Cd2Si(P2O7)2 [C2/c]
functional: r²SCAN
ion-clamped dielectric constant (r²SCAN): 2.62

Ba16LaAg8Sc7O32 [I4/mmm], (310) facet
functional: r²SCAN
surface energy per unit area: 0.9 J/m^2

Mg2Ge3O8 [P4332]
functional: r²SCAN
ρ: 4.66 g/cm³
signed distance to the hull of all other phases (positive above): 42 meV/atom
E_coh per atom: 5.06 eV/atom

Na3GeTaSi3O12 [Cc]
functional: HSE
net magnetic moment μ: 0.0 μB/atom

SrBiVO5 [P-1]
functional: r2SCAN+U
calculated energy gap: 3.2 eV

ordered MgTe0.8Se0.2 [I-4]
functional: r2SCAN+rVV10
ρ: 3.72 g/cm³
signed distance to the hull of all other phases (positive above): 12 meV/atom
E_coh per atom: 3.29 eV/atom

RuRh4 [I4/m], (121) facet, slab: large
functional: RPBE
CO adsorption energy (RPBE): -1.693 eV

ZnCoAl4O8 [F-43m], neutral Vac_O
functional: r2SCAN+U
total magnetic moment difference (cell with one vacancy minus perfect cell): 0.00 Bohr magnetons

Hf3GaC [Cmcm], (011) facet
functional: r²SCAN
work function Φ: 3.7 eV

ordered MgGe0.5Si0.5N2 [Pc]
functional: a calculation of effective masses (r2SCAN on HSE06's structure, without spin-orbit coupling)
splitting between the spin-up and spin-down conduction band minima: 0.00 eV
splitting between the lowest and next conduction bands at the conduction band minimum: 1.99 eV
minimum VB1–VB2 splitting over states near the VBM: 0.03 eV
minimum eigenvalue of the hole effective-mass tensor: 1.06 mₑ
highest hole effective mass in any crystal direction: 3.74 mₑ
abs(E_v↑ − E_v↓): 0.00 eV

ZnHfN2 [P3m1]
functional: r²SCAN
ion-clamped dielectric constant (r²SCAN): 7.46

Cu7Ag3 [P4/mmm]
functional: r²SCAN
cell volume per atom: 13 Å^3/atom